crystal, symmetry, case, method, remark, isotropic ¹⁷⁷Hf hyperfine coupling a [MHz], axial ¹⁷⁷Hf hyperfine coupling b (A∥ = a + 2b) [MHz]
monoclinic HfO2, -, "complex formed by a Lu-for-Hf substitution and a Zr-for-Hf substitution (Lu(Hf)–Zr(Hf)), charge 0, spin 1/2, about C1 symmetry, nucleus: Hf with 7 O at 2.04 to 2.21 Å, 2.21 Å from the atom with the most spin", HSE06 hybrid DFT, the isotropic part lacks core polarization, -14.6, -0.68
HfZrO4, #7, "complex formed by a La-for-Zr substitution and an Y-for-Hf substitution (La(Zr)–Y(Hf)), polar orthorhombic phase, Hf and Zr in alternate (001) planes, charge -1, spin 1/2, about C1 symmetry, nucleus: Hf with 7 O at 2.01 to 2.34 Å, 2.06 Å from the atom with the most spin", PBEsol on HSE06 geometries, this charge is never the stable one; the isotropic part lacks core polarization, -15.8, -0.74